First-principles data

dried amorphous SiO2 with strained, exposed Si sites, 1.4 free OH/nm² and adsorbed AlCl3, coverage 0.69 per nm², reacted: split into AlCl2 (on O) and Cl (on Si), 1 Al-Cl bond opened by RPBE-D3//r²SCAN+rVV10 (remark: the same calculation in r2SCAN+rVV10 missed its lab check; one small patch, and a learned potential made the glass; counts from the monomer, though the vapour can be largely dimers; the surface is metastable, as it has a lower form; other products may be lower) → ΔE<sub>ads</sub>, reactive, from the gas phase (exothermic < 0) -2.56 eV
atomic H adsorbed on Si(110), with one H on each top Si atom, coverage 0.80 per nm², reacted: H2 (with H from the surface, unbound) by RPBE-D3//r²SCAN+rVV10 (remark: not checked against measurements; other products may be lower) → ΔE<sub>ads</sub>, reactive, from the gas phase (exothermic < 0) -1.29 eV
amorphous HfO<sub>2</sub> bearing 6.7 OH per nm², with adsorbed CF<sub>3</sub>COOH, coverage 0.84 per nm², reacted: split into C2O2F3 (on Hf) and H (on O), 1 O-H bond opened by RPBE-D3//r²SCAN+rVV10 (remark: not checked against measurements; one small patch, and a learned potential made the glass; other products may be lower) → ΔE<sub>ads</sub>, reactive, from the gas phase (exothermic < 0) -1.23 eV
GeH<sub>4</sub> on the 0.25 ML hcp-O (2×2) precovered Ru(0001) surface, coverage 0.99 per nm², reacted: split into GeH3 (on Ru) and H (on Ru), 1 Ge-H bond opened by vdW-DF2 (remark: not checked against measurements) → ΔE<sub>ads</sub>, reactive, from the gas phase (exothermic < 0) -0.90 eV